Calculated properties

| Compound | Case | Theory | Rise of the fragment of 1 Ru and 1 Cl (at 169.09 fs) [Å] | Rise of the fragment of 1 Ru and 1 Cl (at 245 fs) [Å] |
|---|---|---|---|---|
| initially clean Ru(0001) with 1.3 Cl atoms added per nm² | recoil ejection of RuCl from the surface, kick along the outward normal to the group fragment of 1 Ru and 1 Cl as a whole with ligands that it shared with its neighbours, which has 9 Ru-Ru and 2 Cl-Ru bonds to the surface and whose Ru lies 1.95 Å below the highest atom, 0.76 nm² cell at 0 K, one trajectory after a recoil of 8.844 eV | r²SCAN molecular dynamics | 3.51 | 4.02 |